DFT results

SiFI3(ads) → SiI3(ads) + F(ads) on Ni-terminated δ-Ni2Si(100) (axes b < a < c) was studied in harmonic transition-state theory on rev-vdW-DF2 (remark: this method missed its lab check on barriers; only an estimate, as no saddle converged; further bonds break past the saddle), where its 200 °C forward rate constant, log10(k/s⁻¹) equals 8.7, its 300 °C forward rate constant, log10(k/s⁻¹) equals 9.5, its 400 °C forward rate constant, log10(k/s⁻¹) equals 10.0, its log10 of the reverse rate constant in s⁻¹ at 300 °C, per site at unit coverages equals 2.9 and its log₁₀ of the surface reaction probability per collision from the gas phase at 300 °C equals 0.0.
Within r²SCAN with a full core hole, an O atom (neighbours Zn at 2.09 Å (which has 5 O), Ga at 2.11 Å (5 O), In at 2.14 Å (5 O), In at 2.18 Å (5 O)) in InGaZnO4 in the amorphous state (quenched structure 2, no defects, broadening of 1 eV, energy axis shifted so the ZnO peak matches experiment) (remark: such values missed their lab check; a learned potential made the glass) is found to have a photon energy of the 5th of 5 absorption maxima at the oxygen K edge of 545.5 eV.
Within r2SCAN, a Ga atom (bonded to 4 O; 3.75 Å from the defect) at interstitial H (charge -1; as a hydroxyl; nearest metals Zn at 2.4 Å, Zn at 2.5 Å, Zn at 2.6 Å, In at 2.8 Å and Zn at 3.1 Å) in amorphous 1:1:2 indium-gallium-zinc oxide (remark: not checked against measurements; a learned potential made the glass; it may ionize in a larger cell; metals trap two of the electrons, and in HSE06 such forms are almost never as stable as charge +1; without the cell's charged background, about 0.2 eV higher per unit of positive charge; with the core hole its sign may differ) is found to have a Ga 1s XPS binding energy shift (initial-state approximation) referenced to the mean of all Ga sites in the defect-free film of 0.35 eV and a Ga 1s binding energy shift in the initial-state approximation, relative to the same atom without the defect of -0.03 eV.
Within one-shot HSE06 on r²SCAN+rVV10 orbitals and geometries, a free-standing (101) film of 10 cation layers cut from polar orthorhombic (Pca21) Hf0.5Zr0.5O2 (polar axis c, Hf and Zr in alternate planes, bare) (remark: not checked against measurements; the k-mesh can miss a band edge) is found to have an electron affinity χ of the positively poled surface, referenced to the bulk conduction band minimum of 0.27 eV and an electron affinity of the P− face measured from the bulk EC of 3.04 eV.
the cleavage of the Si-O bond in the hydrogen silsesquioxane model cluster SiH3-OSiH3 by aqueous HF (3 extra explicit H2O, [etchant] = 1 M, associative pathway) was studied in ωB97M-V/C-PCM//B3LYP-D4 (remark: this method missed its lab check), where its Gibbs free energy of association of the separated reactants into the reactant complex at 25 °C equals 33.4 kJ/mol, its Gibbs free energy of the first intermediate (adduct) relative to the separated reactants at 25 °C equals 62.7 kJ/mol, its ΔG(IM2) relative to isolated reactants (adduct, T = 25 °C) equals 23.2 kJ/mol and its relative Gibbs energy of the post-reaction complex (25 °C, separated reactants as zero) equals 20.2 kJ/mol.
Within rev-vdW-DF2//r²SCAN+rVV10, the reaction O-H* + MoO2Cl2 → O-MoO2Cl* + HCl on OH-terminated wz-CoO(0001), 5.7 bridge-bonded OH per nm², a model for cobalt's native oxide (in-plane cell area 1.40 nm²) (remark: not checked against measurements; this method nearly closes the oxide's gap) is found to have a ΔE_rxn (separated reactants → separated products, surface annealed) of -1.30 eV.
Ni grown pseudomorphically on Al(100) (1 ML) was studied in r²SCAN+rVV10, where its workfunction equals 4.53 eV, its shortest adlayer–Al(substrate) interatomic distance, first adlayer equals 2.37 angstrom, its surface-layer spin moment per atom, magnitude, from Hirshfeld analysis equals 0.00 Bohr magnetons and its d-band center (εd) of the topmost layer relative to EF equals -1.37 eV.
Within r²SCAN+rVV10, antipolar orthorhombic (Pbca) Hf0.5Zr0.5O2 doped with 6.25 cat.% Ga, charge-compensated by oxygen vacancies on 1.56% of the O sites (film constrained in plane to the (111) net of the polar phase, biaxially strained by +2%, own lowest-energy orientation, alloy modeled by one Hf15Zr15Ga2O63 SQS) (remark: not checked against measurements) is found to have a smallest of the three pseudocubic lattice parameters of 5.049 angstrom, a bpc (apc ≤ bpc ≤ cpc) of 5.104 angstrom and a longest pseudocubic axis of 5.261 angstrom.